Calculated properties

Task: estimate the Stillinger-Weber (force field) result for Cd4HgS3Te2 in R3m (+2.25% shear strain between [11-20] and [1-100]).
Answer: energy relative to the unstrained structure 1.120 meV/atom and τ_shear 0.564 GPa